Simulation summary

crystal & space group & case & theory & remark & result \\
\hline
orthorhombic GaRuLa$_{3}$ & Fmmm & shear strain of +3% between the [001] and [100] directions & DFT-PBEsol & - & DOS within ~0.2 eV of E$_{F}$ 0.748 states/eV per atom; strain energy per atom 1.015 meV/atom; tangential stress 0.425 GPa \\
trigonal ordered Ga$_{0.75}$In$_{0.25}$As & P3m1 & - & MACE-MPA-0 (machine-learned potential) & - & average volume per atom 25.3 Å³ per atom \\
YAlCl6 & C2 & - & rev-vdW-DF2 & - & formation enthalpy -2.07 eV/atom \\
LiSc2BiO6 & R3 & -2.25% biaxial strain in the (0001) plane, other dimensions held & HISS & - & theoretical smallest valence-to-conduction band gap at the same k-point 5.010 eV; m$_{h}$* (harmonic average over directions) 1.686 m_0 \\
trigonal Mn$_{5}$NiRh$_{4}$ & P3m1 & - & DFT-PBEsol & - & formation enthalpy -0.03 eV/atom \\
tetragonal AgPdCaSi$_{2}$ & I$\bar{4}$m2 & - & PET-OMat-S (machine-learned potential) & without LO-TO splitting & ω$_{max}$(Γ) 408 cm^-1 \\
monoclinic AuSi$_{4}$Sb$_{2}$ & C2/m & +2% (001) biaxial strain, out-of-plane dimension fixed & HISS & - & theoretical bandgap 0.00 eV \\
Ba2OsBiO6 & R-3 & - & DFT-HSE06 & - & theoretical bandgap 2.10 eV \\